Simulation summary

[r2SCAN] LiH3Si2O6 [Fdd2, #43]: effective mass of electrons = 0.51 m₀
[rSCAN] Sr2SiO4 [I4/mmm, #139]: effective mass of electrons = 0.54 m₀
[PBEsol] Ga2Al3As5 [Cm, #8]: effective mass of electrons = 0.08 m₀
[r2SCAN] Fr2Sb3 [Fmmm, #69] (remark: doubtful): effective mass of electrons = 0.53 m₀
[rVV10] GeBiTe3 [P-31m, #162], 2D form, N = 3 layers (remark: doubtful: the gap is so narrow that the bands may be inverted): effective mass of electrons = 0.08 m₀
[r2SCAN] CsRhSe2 [R3m, #160]: effective mass of electrons = 0.41 m₀
[r2SCAN] Fr8HfZrTe8 [Amm2, #38]: effective mass of electrons = 1.22 m₀
[r2SCAN] Si3GeC2 [Cmc21, #36]: effective mass of electrons = 0.31 m₀